First-principles data

Li single atom on free-standing 1L h-BN with a 5-7-7-5 Stone-Wales defect, adsorbed from above by r2SCAN+rVV10 (remark: this method missed its lab check; the atom heals the defect) => atom height above the monolayer mid-plane 2.49 Å
InGaZnO₄ (amorphous, low density, 5.53 g/cm³), In atom (neighbours O at 2.05, 2.08, 2.11, 2.20 and 2.25 Å; nearest metal Zn at 3.01 Å; 4.55 Å from the defect) at an O vacancy (charge +1; the missing O was bonded to 3 In and 1 Ga; nearest metals In at 1.8 Å, Ga at 2.0 Å, In at 2.5 Å, In at 2.6 Å and Zn at 3.2 Å) by LAK on r2SCAN geometries (remark: not checked against measurements; a learned potential made the glass; the isotropic part lacks core polarization; this form is never the stable one in HSE06) => isotropic hyperfine constant A_iso of ¹¹⁵In 40.8 MHz, ¹¹⁵In hyperfine coupling tensor principal component (smallest in magnitude) 39.5 MHz, middle eigenvalue of the In-115 hyperfine matrix (ordered by magnitude) 40.2 MHz, ¹¹⁵In A-tensor principal value (largest by absolute value) 42.6 MHz